With BEEF-vdW, we obtain for CuAg2TaSSe3 [Cm] an electron effective mass of 0.51 electron masses.
With PET-OMAD-S (machine-learned potential), we obtain for a (0 1 0)-oriented SrScCuTe3 surface [P21/m] (thickness t = 4.2 Å) a surface energy of 0.42 J/m².
Calculations on Ag2CrGaF8 [Cmmm] with HISS yield a calculated band gap of 5.12 eV.
With HSE06 hybrid DFT, we obtain for a (1 1 1)-oriented SrTl3 surface [Pm-3m] (thickness t = 16.9 Å) a calculated band gap of 0.00 eV.
With r2SCAN meta-GGA, we obtain for Pd incorporated on the Ag sublattice in Ca2AgO6I [R3] (1-in-4 replacement) a calculated widest gap near the Fermi level of 0.846 eV and a calculated gap between filled and empty levels of 0.000 eV.
Calculations on a (0 1 0)-oriented InGaAl2N4 surface [C2/m] (thickness t = 7.5 Å) with DFT-LDA yield a calculated band gap of 0.00 eV.
With DFT (PBEsol), we obtain for W11Mo5 [Pm] a density of states within about 0.4 eV of the Fermi level of 0.541 states/eV per atom.
With DFT (PBEsol), we obtain for a (1 0 0)-oriented CrPd8 surface [I4/mmm] (thickness t = 16.4 Å) (remark: not the ground state) a magnetic moment of 0.26 μB per atom.